{"formula": "Y2CoGaC", "sg": "P4/mmm, tetragonal", "xc": "r²SCAN", "ε′(633 nm)": -0.63, "imaginary dielectric function ε2(633 nm)": 20}
{"formula": "Pd6Sb2Se", "sg": "P-62m, hexagonal", "xc": "r²SCAN", "resistivity × MFP, worst axis [×10⁻¹⁶ Ω m²]": 13.4}
{"formula": "Ba6PdAg", "sg": "P-31c", "xc": "r²SCAN", "crystal density [g/cm3]": 4.02}
{"formula": "C20H6F8N6O6", "sg": "P-1, triclinic", "xc": "r²SCAN+rVV10 shifted to the HSE06 gap", "direct absorption onset at α = 1 μm⁻¹ [eV]": 5.23, "computed absorption onset relative to the band gap [eV]": 0.00, "direct absorption onset at α = 10 μm⁻¹ [eV]": 5.37, "direct-transition absorption coefficient α(589 nm) [per μm]": 0.00, "ideal PCE at 0.5 μm absorber thickness (direct transitions only) [%]": 0.0}